Calculated properties

CaLaAgTe2Se [Cmcm] by r2SCAN+rVV10 -> conduction-band effective mass 0.81 m0
orthorhombic Sc2Te3 [Immm] by r2SCAN+rVV10 -> conduction-band effective mass 0.40 m0
Ba3MgSb2O9 [P-3m1] by DFT-r2SCAN -> conduction-band effective mass 0.27 m0
triclinic BaY2Si2O7F2 [P-1] by DFT-r2SCAN -> conduction-band effective mass 1.10 m0
monoclinic K2CrNp2S6 [C2/m] by r2SCAN+rVV10 -> conduction-band effective mass 3.40 m0
NaCrVCl6 [P-31c] by r2SCAN+U -> conduction-band effective mass 17.00 m0
orthorhombic CsAuPo [Pmma] by r2SCAN+rVV10 -> conduction-band effective mass 0.38 m0
monoclinic CsIn(HPO4)2 [P21/c] by DFT-r2SCAN -> conduction-band effective mass 0.54 m0
triclinic BaGa2SiSe6 [P1] by r2SCAN+rVV10 -> conduction-band effective mass 0.49 m0
C16H18FN [C2] by r2SCAN+rVV10 -> conduction-band effective mass 13.00 m0
Fr2AuCl5 [I4mm] by r2SCAN+rVV10 -> conduction-band effective mass 3.00 m0
monoclinic Ac4CuO7 [C2/m] by DFT-r2SCAN -> conduction-band effective mass 1.20 m0
orthorhombic Na3I2Cl [Immm] by r2SCAN+rVV10 -> conduction-band effective mass 0.32 m0
monoclinic Tl2CdUBr8 [P2/m] by r2SCAN+U -> conduction-band effective mass 11.00 m0
LiCrHfSe4 [P2/m] by DFT-r2SCAN -> conduction-band effective mass 0.58 m0
trigonal AcZnPuO6 [P312] by DFT-r2SCAN -> conduction-band effective mass 7.20 m0
triclinic C16H36N4NiO4P2S4 [P-1] by r2SCAN+rVV10 -> conduction-band effective mass 5.30 m0
C10H14Cu2I2N4Se2 [P21/c] by r2SCAN+rVV10 -> conduction-band effective mass 4.10 m0
rruffite (Ca2Cu(AsO4)2·2H2O) by DFT-r2SCAN -> conduction-band effective mass 16.00 m0
trigonal Ba3MnTi2O8 [P-3m1] by r2SCAN+U -> conduction-band effective mass 1.70 m0
Rb2NaLiSe2 [Ibam] by r2SCAN+rVV10 -> conduction-band effective mass 0.28 m0
monoclinic MnFeV4O12 [C2] by r2SCAN+U -> conduction-band effective mass 5.10 m0
hexagonal K3IrO3 [P63/mmc] by DFT-r2SCAN -> conduction-band effective mass 7.10 m0
RbMnSbTe3 [P21/m] by r2SCAN+rVV10 -> conduction-band effective mass 0.38 m0